Crystal & Case & Method & Remark & ¹⁷O quadrupole coupling C_Q (eQV_zz/h) [MHz] \\
\hline
non-crystalline Ga₂O₃ & O atom (bonded to 3 Ga at 1.79 to 1.95 Å), non-defective cell, melt-quench realization 8 & LAK on r2SCAN geometries & such values missed their lab check; a learned potential made the glass & 4.67 \\
amorphous InZnO_x (In/Zn = 1/5) & O atom (bonded to 1 In and 3 Zn at 1.93 to 2.15 Å), non-defective cell, melt-quench realization 3 & LAK on r2SCAN geometries & such values missed their lab check; a learned potential made the glass & 1.46 \\